- Sb2Te3 (Pnma), 2D slab, 2-layer: PBEsol+D3(BJ) ionization potential 4.67 eV
- Al3Ni2Pt(010) surface (Cmmm), slab thickness = 18.5 Å: PBEsol average nearest-neighbor distance ⟨dNN⟩ 2.497 Å, film thickness measured between the outermost atomic centers 16.77 Å, minimum atomic pair distance r_min 2.425 Å
- ordered Al0.5In0.5I3O9 (P3): LDA directionally averaged hole effective mass (harmonic mean) 2.696 m0
- TaTiB4 (P6/mmm), neutral B vacancy, 24-atom cell: PBE density of states N(E) averaged over approximately EF ± 0.4 eV 0.166 states/eV per atom
- CoPd (R-3m), (10-10) surface, 4.6 Å film: PBE density of states N(E) averaged over approximately EF ± 0.2 eV 1.294 states/eV per atom, spin polarization near EF -76.12 %, largest atomic spin magnetic moment 2.017 μB
- NiCoGe2Si2 (R3m): PBE atomic volume 14.4 A^3/atom
- CrTiSi2 (Imm2): PBEsol lowest zone-center optical phonon frequency (negative if imaginary) 165.8 cm⁻¹
- PtSrSi (P213): PBE density of states N(E) averaged over approximately EF ± 0.4 eV 0.263 states/eV per atom
- Ni2AsBi (P-6m2), (11-20) surface, 5.7 Å film: PBE+rVV10L (remark: doubtful: it includes the strain energy of another functional's geometry) surface energy 1.06 J/m²
- ReWO6 (P4/mmm), neutral missing O atom (next to 1 Re and 1 W), vs. pure elements, 32 atoms/cell: PBE defect formation enthalpy ΔHf 3.24 eV
- Mn2Zr Laves phase: PBEsol atomic volume 13.8 A^3/atom
- Cu3Au-type Au3Pd(111) surface, slab thickness = 7.1 Å: vdW-DF2 (remark: doubtful) density of states N(E) averaged over approximately EF ± 0.2 eV 0.268 states/eV per atom
- half-Heusler BiNiY(110) surface (F-43m), slab thickness = 9.0 Å: PBEsol electron work function 3.56 eV
- NiCoSi2 (Pmm2): PET-OMat-S (machine-learned potential) E_f -0.45 eV atom⁻¹
- ZnFe2LiAs2 (P4mm), Li-site In, on 1 of 4 sublattice sites: PBE substitution energy 1.67 eV
- InScO3(100) surface (C2/m), slab thickness = 11.5 Å: LDA (remark: doubtful: it includes the strain energy of another functional's geometry) surface energy 1.28 J/m²